Simulation summary

Mg3Pd6Ag2Au (C2/m)
functional: SG4
DOS near EF (about ±0.4 eV): 0.432 states/eV per atom
E_mix (ref. MgPd₂Ag and MgPd₂Au, both P4/mmm): -1.154 meV/atom

orthorhombic TlAl₂Mn₃Ti₆ (Cmmm), at the lattice parameters of Ti₆Mn₃TlIn₂
functional: DFT-PBEsol
DOS near EF (about ±0.4 eV): 0.696 states/eV per atom

HfMoGe (Pnma), +4.5% biaxial strain in the (100) plane, other dimensions held
functional: DFT-PBEsol
DOS near EF (about ±0.4 eV): 0.529 states/eV per atom
strain energy per atom: 81.78 meV/atom
mean in-plane normal stress in the tension-positive convention: 15.60 GPa

trigonal VRu₄HfN₆ (P3m1)
functional: DFT-PBEsol
DOS near EF (about ±0.4 eV): 0.513 states/eV per atom

cubic PdSi₂ (Fm-3m)
functional: HSEsol
DOS near EF (about ±0.4 eV): 0.225 states/eV per atom

tetragonal Ni₂EuSi₂ (I4/mmm)
functional: hybrid DFT (HSE06)
DOS near EF (about ±0.4 eV): 0.502 states/eV per atom
highest spin moment of any atom: 6.881 μB

tetragonal Ge₂Nb₄GaSiSb₄ (I-42m)
functional: revTPSS
DOS near EF (about ±0.4 eV): 0.270 states/eV per atom

Ti2CoAl8 (P4/mmm)
functional: hybrid DFT (HSE06)
DOS near EF (about ±0.4 eV): 0.345 states/eV per atom